* Ir(acac)(CO)₂ adsorbed on Ir(211) precovered with 2.2 B per nm², 1.82 nm² cell, acac: acetylacetonate: rev-vdW-DF2 shortest bond from adsorbate Ir to surface B 2.02 Å, shortest bond from adsorbate Ir to surface Ir 2.71 Å, shortest bond from adsorbate C to surface Ir 1.95 Å, longest C-C bond length within the adsorbate 1.50 Å, Ir-O bond length within the adsorbate 2.03 Å, longest C-O bond length within the adsorbate 1.29 Å